Formula  Symmetry  Method  Remark  Result
cubic zirconium oxysulfide  -  HSE06  -  calculated E_g 3.5 eV
orthorhombic PdRh2Te2 (palladium rhodium telluride)  Ibam, No. 72  r²SCAN  -  N_4d(E_F) of Pd in states/(eV·Pd atom) 0.14; N_4d(E_F) of Rh in states/(eV·Rh atom) 0.39; N_5s(E_F) of Te in states/(eV·Te atom) 0.031; N_5p(E_F) of Te in states/(eV·Te atom) 0.19
PbFCl-type PmOCl  -  HSE06  4f levels left out  calculated direct band gap 6.13 eV
AlB2-type gadolinium disilicide  -  r²SCAN  -  Si–Si nearest-neighbor distance 2.34 Å; shortest Gd–Si distance 3.10 Å
C16H16N6O8  C2  r²SCAN+rVV10 shifted to the HSE06 gap  -  E_onset (direct absorption, α = 1/μm) 4.26 eV; calculated absorption onset relative to the band gap 0.03 eV; E_onset (direct absorption, α = 10/μm) 4.55 eV; α_dir(589 nm) 0.00 per μm; theoretical maximum power conversion efficiency of a 0.5 μm thick solar cell from direct absorption 0.0 %
CuIrTeO6  P-31c  r²SCAN  -  calculated band gap of the insulating spin channel 1.82 eV
monoclinic intermetallic Ca2Zn2Al  C2/m, No. 12  r²SCAN  -  CIE 1976 lightness 84; a* 0.00; CIE 1976 b* coordinate 4; C*_ab 4
monoclinic intermetallic In2Sn5Bi2  C2/m, No. 12  r²SCAN+rVV10  -  ⟨q_Bader⟩(In) 0.15 e; ⟨q_Bader⟩(Sn) -0.01 e; ⟨q_Bader⟩(Bi) -0.12 e
monoclinic SrMn3O6 (strontium manganese oxide)  Cc, No. 9  r²SCAN+U  -  electron effective mass 3.20 m₀
monoclinic CuAmBr6 (copper americium bromide)  C2/m, No. 12  r²SCAN+rVV10  -  μ_0M 0.19 T; P(E_F) 100 %
monoclinic K2CuVCl6 (potassium copper vanadium chloride)  C2, No. 5  r²SCAN+U+rVV10  -  μ_0M 0.10 T
cubic Cs2LiTlF6 (cesium lithium thallium fluoride)  Fm-3m, No. 225  r²SCAN  -  density-of-states mass of conduction electrons 0.92 m₀; CB effective density of states at 300 K 2.2e+19 cm⁻³; energy offset of the second conduction band from the first 4.68 eV; effective mass (holes) 5.4 m₀; density-of-states mass m_d* for holes 17 m₀; VB effective density of states at 300 K 1.8e+21 cm⁻³
orthorhombic SrPF  Cmcm, No. 63  r²SCAN  -  reflection dip wavelength λ_dip 450 nm; R at the reflectance dip 9 %
orthorhombic intermetallic Pd5Cu6Au  Cmmm, No. 65  r²SCAN  -  σ_abs/V for a small spherical nanoparticle in water at λ = 400–700 nm 20 μm²/μm³; σ_abs/V for a small spherical nanoparticle in water at λ = 700–1350 nm 4.6 μm²/μm³
monoclinic CaNpBr6 (calcium neptunium bromide)  C2/m, No. 12  r²SCAN+rVV10  -  density-of-states mass m_d* for holes 12 m₀; VB effective density of states at 300 K 1e+21 cm⁻³; ΔE to next VB (same spin) 0.00 eV
MgSnSe2  R-3m  r²SCAN  -  energy offset between the first and second valence bands 2.00 eV
CsCl-type RbI  Pm-3m  r²SCAN+rVV10  -  Rb 4p orbital occupancy per atom 6.0; DOS-weighted average of E − E_VBM over occupied Rb 4p states -10.11 eV; I 5p orbital occupancy per atom 5.7; DOS-weighted average of E − E_VBM over occupied I 5p states -0.95 eV
Y3Mg4  I4/mmm  r²SCAN  -  magnetic moment 0.1 μB per atom
orthorhombic intermetallic ZrNb2Mo2  Cmcm, No. 63  r²SCAN  metallic, and in good metals electrons carry most of the heat  ratio of bulk modulus to shear modulus 4.24; longitudinal sound velocity 5.09 km/s; v_t 2.16 km/s; v_m 2.44 km/s; Debye temp. 278 K; κ_L,min 0.77 W/(m·K)
trigonal BaMnPuO6 (barium manganese plutonium oxide)  P-31c, No. 163  HSE06  -  calculated direct band gap 2.62 eV
Ba2Rh2In  Immm  r²SCAN  -  real part of the dielectric function at 633 nm 0.80; imaginary relative permittivity (2nk) at 633 nm 16
Th3P4-type Nd3S4  -  HSE06  4f levels left out  calculated E_g 0.0 eV
tetragonal intermetallic SrPdAgGa2  I-4m2, No. 119  r²SCAN  -  N_4d(E_F) of Sr in states/(eV·Sr atom) 0.39; N_4d(E_F) of Pd in states/(eV·Pd atom) 0.24; N_4d(E_F) of Ag in states/(eV·Ag atom) 0.072; N_4s(E_F) of Ga in states/(eV·Ga atom) 0.064; N_4p(E_F) of Ga in states/(eV·Ga atom) 0.55
tetragonal intermetallic Y4ScMg5  P4/mmm, No. 123  r²SCAN  -  shortest Sc–Mg distance 3.15 Å; shortest Y–Mg distance 3.29 Å